{"compound": "KTlS", "space_group": "P3m1", "method": "AFQMC", "crystal binding energy relative to isolated atoms [eV atom⁻¹]": 2.896}
{"compound": "cubic cadmium difluoride", "method": "AFQMC", "crystal binding energy relative to isolated atoms [eV atom⁻¹]": 3.427, "observed": "cohesive energy = 229.8 kcal/mol"}
{"compound": "Rb₃KS₂", "space_group": "P4̄m2", "method": "AFQMC", "crystal binding energy relative to isolated atoms [eV atom⁻¹]": 2.750}
{"compound": "AgAlS₂ (silver thioaluminate)", "space_group": "P3m1", "method": "AFQMC", "crystal binding energy relative to isolated atoms [eV atom⁻¹]": 4.006}
{"compound": "CaTlSCl", "space_group": "R3m", "method": "AFQMC", "crystal binding energy relative to isolated atoms [eV atom⁻¹]": 3.926}
{"compound": "LiC₂O₂", "space_group": "C2/m", "method": "AFQMC", "crystal binding energy relative to isolated atoms [eV atom⁻¹]": 5.555}
{"compound": "CdIn2O4", "space_group": "P-42m", "method": "AFQMC", "crystal binding energy relative to isolated atoms [eV atom⁻¹]": 3.862}
{"compound": "CaF2", "space_group": "Pnnm", "method": "AFQMC", "crystal binding energy relative to isolated atoms [eV atom⁻¹]": 5.329, "observed": "CaF2 (Fm-3m): cohesive energy = 1548 kJ/mol"}
{"compound": "Al₂Te₂ClBr", "space_group": "Cm", "method": "AFQMC", "crystal binding energy relative to isolated atoms [eV atom⁻¹]": 3.461}
{"compound": "BP", "space_group": "P42/mnm", "method": "AFQMC", "crystal binding energy relative to isolated atoms [eV atom⁻¹]": 5.099, "observed": "BP (F-43m): cohesive energy = 5.04 eV per atom (heats of formation)"}
{"compound": "InSiCN", "space_group": "P3m1", "method": "AFQMC", "crystal binding energy relative to isolated atoms [eV atom⁻¹]": 5.117}
{"compound": "KAgC2", "space_group": "P4/mmm", "method": "AFQMC", "crystal binding energy relative to isolated atoms [eV atom⁻¹]": 4.389}
{"compound": "SrMgO₂", "space_group": "P4/nmm", "method": "AFQMC", "crystal binding energy relative to isolated atoms [eV atom⁻¹]": 5.066}
{"compound": "CsNaZnS₂", "space_group": "I4̄m2", "method": "AFQMC", "crystal binding energy relative to isolated atoms [eV atom⁻¹]": 2.998}
{"compound": "ZnGaAlS₄", "space_group": "I4̄", "method": "AFQMC", "crystal binding energy relative to isolated atoms [eV atom⁻¹]": 3.939}
{"compound": "K₂TlPO₄", "space_group": "Imm2", "method": "AFQMC", "crystal binding energy relative to isolated atoms [eV atom⁻¹]": 4.455}
{"compound": "Be₂SeTe", "space_group": "P4̄m2", "method": "AFQMC", "crystal binding energy relative to isolated atoms [eV atom⁻¹]": 3.741}
{"compound": "InAsO₄ (indium orthoarsenate)", "space_group": "Cmmm", "method": "AFQMC", "crystal binding energy relative to isolated atoms [eV atom⁻¹]": 4.258}
{"compound": "ZnGeN₂ (zinc germanium dinitride)", "space_group": "R3̄m", "method": "AFQMC", "crystal binding energy relative to isolated atoms [eV atom⁻¹]": 3.704}
{"compound": "zincblende lead monotelluride", "space_group": "F4̄3m", "method": "AFQMC", "crystal binding energy relative to isolated atoms [eV atom⁻¹]": 2.955, "observed": "PbTe (Fm-3m): cohesive energy = 465 kJ/mol (heats of formation)"}
{"compound": "Ca₃BeN₂O", "space_group": "P4/mmm", "method": "AFQMC", "crystal binding energy relative to isolated atoms [eV atom⁻¹]": 4.739}
{"compound": "CsKH₂O₂", "space_group": "P1", "method": "AFQMC", "crystal binding energy relative to isolated atoms [eV atom⁻¹]": 3.401}
{"compound": "Li2BaSrSb2", "space_group": "P-4m2", "method": "AFQMC", "crystal binding energy relative to isolated atoms [eV atom⁻¹]": 2.998}
{"compound": "Na₂AuH₅", "space_group": "I4mm", "method": "AFQMC", "crystal binding energy relative to isolated atoms [eV atom⁻¹]": 2.305}